| Compound | System | Functional | Remark | ΔΦ$_B$ for electrons (P away from electrode − P toward electrode) [eV] |
|---|---|---|---|---|
| short-circuited Mo(110)/Pca2_1-Hf$_{0.5}$Zr$_{0.5}$O$_2$(001)/Mo(110) heterostructure | 8 cation planes thick, ordered alloy, bcc Mo strained to fit the film, abrupt single-domain model, polarization counted from cubic fluorite, with W in place of all the outermost cations and 1 O added for each outermost cation at its top interface, at the bottom electrode | spin-polarized r2SCAN+rVV10 on geometries relaxed without spin | the same calculation in r2SCAN+rVV10 missed its lab check; includes any change in the interface's bonding | 0.19 |